With LAK on r²SCAN geometries, we obtain for an O atom (bonded to 1 In and 3 Zn; 2.50 Å from the defect) at interstitial H (charge -1; as a hydroxyl; nearest metals Zn at 2.3 Å, In at 2.5 Å, Zn at 2.6 Å, In at 2.8 Å and In at 2.8 Å) in non-crystalline In–Ga–Zn oxide with [In]:[Ga]:[Zn] = 2:1:3 (remark: such values missed their lab check; a learned potential made the glass; it may ionize in a larger cell; metals trap two of the electrons, and in HSE06 such forms are almost never as stable as charge +1) an electric quadrupole coupling constant C_Q of the O-17 nucleus of 2.47 MHz.

Calculations on an O atom (bonded to 2 In and 2 Zn; 2.71 Å from the defect) at an O vacancy holding two H (charge 0; as two H on metals; the missing O was bonded to 1 In and 3 Zn; nearest metals Zn at 1.9 Å, Zn at 2.0 Å, In at 2.1 Å, Zn at 2.7 Å and Zn at 2.9 Å) in amorphous indium zinc oxide with an atomic In:Zn ratio of 1:2 with LAK on r²SCAN geometries (remark: such values missed their lab check; a learned potential made the glass) yield an electric quadrupole coupling constant C_Q of the O-17 nucleus of -2.94 MHz.

Calculations on an O atom (bonded to 3 In and 1 Zn; 2.58 Å from the defect) at an O vacancy holding one H (charge +1; as H on metal; the missing O was bonded to 3 In and 1 Zn; nearest metals In at 1.8 Å, In at 2.0 Å, Zn at 2.2 Å, In at 2.4 Å and In at 3.4 Å) in amorphous indium zinc oxide with an atomic In:Zn ratio of 5:1 with LAK on r²SCAN geometries (remark: such values missed their lab check; a learned potential made the glass; includes a lasting rearrangement of the glass) yield an electric quadrupole coupling constant C_Q of the O-17 nucleus of 2.85 MHz.

Calculations on an O atom (bonded to 3 Ga; 3.09 Å from the defect) at interstitial H (charge +1; as a hydroxyl; nearest metals Ga at 2.5 Å, Ga at 2.5 Å, Zn at 2.9 Å, In at 3.0 Å and In at 3.9 Å) in non-crystalline In–Ga–Zn oxide with [In]:[Ga]:[Zn] = 1:2:1 with LAK on r²SCAN geometries (remark: such values missed their lab check; a learned potential made the glass) yield an electric quadrupole coupling constant C_Q of the O-17 nucleus of 3.79 MHz.

Calculations on an O atom (bonded to 1 In and 2 Ga; to 1 In and 3 Ga without the defect; 3.07 Å from the defect) at an O vacancy holding one H (charge -1; as H on metal; the missing O was bonded to 1 In, 1 Ga and 1 Zn; nearest metals Ga at 1.7 Å, In at 2.0 Å, Zn at 2.2 Å, Ga at 3.2 Å and Ga at 3.7 Å) in non-crystalline In–Ga–Zn oxide with [In]:[Ga]:[Zn] = 1:4:1 with r²SCAN (remark: such values missed their lab check; a learned potential made the glass; metals trap two of the electrons, and in HSE06 such forms are almost never as stable as charge +1) yield an electric quadrupole coupling constant C_Q of the O-17 nucleus of 4.27 MHz and an asymmetry parameter η of the electric field gradient tensor of 0.36.

With r²SCAN, we obtain for an O atom (bonded to 1 In, 1 Ga and 1 Zn; 3.24 Å from the defect) at interstitial H (charge -1; as H on metal; nearest metals Zn at 1.7 Å, Ga at 2.0 Å, Zn at 2.0 Å, Ga at 3.1 Å and Zn at 3.2 Å) in non-crystalline In–Ga–Zn oxide with [In]:[Ga]:[Zn] = 2:1:2 (remark: such values missed their lab check; a learned potential made the glass; usually not the lowest form at this charge) an electric quadrupole coupling constant C_Q of the O-17 nucleus of 5.15 MHz and an asymmetry parameter η of the electric field gradient tensor of 0.66.

Calculations on an O atom (bonded to 2 Ga and 1 Zn at 1.83 to 1.91 Å) in amorphous gallium zinc oxide with an atomic Ga:Zn ratio of 5:1 (melt-quench model no. 3, without defects) with LAK on r²SCAN geometries (remark: such values missed their lab check; a learned potential made the glass) yield an electric quadrupole coupling constant C_Q of the O-17 nucleus of 4.12 MHz.

Calculations on an O atom (bonded to 2 Ga and 1 Zn; 3.38 Å from the defect) at interstitial H (charge -1; as H on metal; nearest metals Zn at 1.7 Å, Zn at 1.7 Å, Zn at 2.8 Å, Zn at 3.1 Å and Ga at 3.2 Å) in amorphous gallium zinc oxide with an atomic Ga:Zn ratio of 1:1 with HSE06 on r²SCAN geometries (remark: such values missed their lab check; a learned potential made the glass; usually not the lowest form at this charge) yield an electric quadrupole coupling constant C_Q of the O-17 nucleus of 5.67 MHz.